Calculated properties

With PBEsol, we obtain for cubic Ba2ScAuS6 (barium scandium gold sulfide) (Fm-3m) a formation energy of -1.2 eV/atom.
With HSE06, we obtain for orthorhombic Ni5SnAs2 (nickel tin arsenide) (Immm) a formation energy of -0.3 eV/atom.
With LDA, we obtain for trigonal Ga7AlTe3Se5 (P3m1) (remark: doubtful: it includes the strain energy of another functional's geometry) a formation energy of -0.4 eV/atom.
With OFR2, we obtain for tetragonal Sc2Pt8As (scandium platinum arsenide) (P4/mmm) a formation energy of -0.9 eV/atom.
With vdW-DF, we obtain for Mg2AlO4 (I4/mmm) (remark: doubtful: it includes the strain energy of another functional's geometry) a formation energy of -2.5 eV/atom.
With r2SCAN+D3(BJ)+SOC, we obtain for monoclinic ZrNb2WC4 (zirconium niobium tungsten carbide) (C2/m) a formation energy of -0.6 eV/atom.
With r²SCAN, we obtain for tetragonal WSi8 (tungsten silicide) (I4/mmm) a formation energy of 0.5 eV/atom.
Calculations on Cd2SnGeAs4 (Aem2) with LDA (remark: doubtful: it includes the strain energy of another functional's geometry) yield a formation energy of 0.0 eV/atom.
Calculations on monoclinic GeSiO4 (Cm) (Cm ordering, 50% unlike pairs) with r²SCAN yield a formation energy of -2.4 eV/atom.
Calculations on trigonal Hf3TaBi2As2 (hafnium tantalum bismuth arsenide) (P3m1) with PET-OMAD-S (machine-learned potential) yield a formation energy of -0.5 eV/atom.
Calculations on tetragonal NaCu2VTe4 (sodium copper vanadium telluride) (P-42m) with MACE-MPA-0 (machine-learned potential) yield a formation energy of -0.4 eV/atom.
With r²SCAN, we obtain for rhombohedral Sr2La2NiW2O12 (R-3m) a formation energy of -2.9 eV/atom.
With r²SCAN, we obtain for orthorhombic La-Lu-Sn compound La2LuSn2 (Immm) a formation energy of -0.8 eV/atom.
With SevenNet-0 (machine-learned potential), we obtain for orthorhombic Pd-Au-Cu-Sn compound Pd6AuCu2Sn3 (Pmmm) a formation energy of -0.4 eV/atom.
With rMS-RPBEl, we obtain for hexagonal BaZnSi (barium zinc silicide) (P63/mmc) a formation energy of -0.3 eV/atom.
With PBEsol, we obtain for Mg2Sc2Pd3Pt9 (Cm) (Cm order with 33% unlike pairs) a formation energy of -0.8 eV/atom.